With ωB97M-V//ωB97X-D3(BJ), we obtain for the gas-phase dissociative electron attachment e⁻ + LaH(vinyl)2 → La(vinyl)2 + H⁻ (remark: not checked against measurements) a thermodynamic threshold energy at 0 K of 2.31 eV.
With r2SCAN-D4//ωB97X-D3(BJ), we obtain for the gas-phase dissociative ionization e⁻ + WClBr4 → WBr4 + Cl⁺ + 2 e⁻ (remark: not checked against measurements) a thermodynamic threshold energy at 0 K of 15.84 eV.
With PBE0-D3(BJ)//ωB97X-D3(BJ), we obtain for the gas-phase dissociative electron attachment e⁻ + WCl4Br → WCl4⁻ + Br (remark: not checked against measurements) a thermodynamic threshold energy at 0 K of 0.05 eV.
Calculations on e + MoCl(NH2) → NH2 + MoCl+ + 2e (dissociative ionization, gas phase) with CCSD(T)//ωB97X-D3(BJ) (remark: not checked against measurements) yield a thermodynamic threshold energy at 0 K of 11.59 eV.
Calculations on the gas-phase dissociative electron attachment e⁻ + NbO(OMe)3 → NbO(OMe)2⁻ + OCH3 with ωB97M-V//ωB97X-D3(BJ) (remark: not checked against measurements) yield a thermodynamic threshold energy at 0 K of 3.65 eV.
With B2GP-PLYP-D3(BJ)//ωB97X-D3(BJ), we obtain for e + RuO2(OH)2 → OH + RuO2(OH)+ + 2e (dissociative ionization, gas phase) (remark: not checked against measurements) a thermodynamic threshold energy at 0 K of 12.56 eV.
With PBE0-D3(BJ)//ωB97X-D3(BJ), we obtain for the gas-phase dissociative ionization e⁻ + PtHMe3 → PtMe3 + H⁺ + 2 e⁻ (remark: not checked against measurements) a thermodynamic threshold energy at 0 K of 15.88 eV.
With r2SCAN-D4//ωB97X-D3(BJ), we obtain for the gas-phase dissociative ionization e⁻ + Hf(SiCl3)Cl3 → HfCl3⁺ + SiCl3 + 2 e⁻ (remark: not checked against measurements) a thermodynamic threshold energy at 0 K of 10.36 eV.